With HSE06, we obtain for the GeSiC2 (100) surface [Ama2] (7.9 Å film) (remark: doubtful: it includes the strain energy of another functional's geometry) a γ_surf of 0.1 J m⁻².
With HISS, we obtain for the (110) surface of V3C [Cmcm] (8.4 Å film) (remark: doubtful: it includes the strain energy of another functional's geometry) a γ_surf of 3.6 J m⁻².
Calculations on the CoLa4Te2 (100) surface [I4/mmm] (7.3 Å film) with PBEsol yield a γ_surf of 0.6 J m⁻².
With PET-OMat-S (machine-learned potential), we obtain for the Mg2SeTe (11-20) surface [R3m] (19.7 Å film) a γ_surf of 0.3 J m⁻².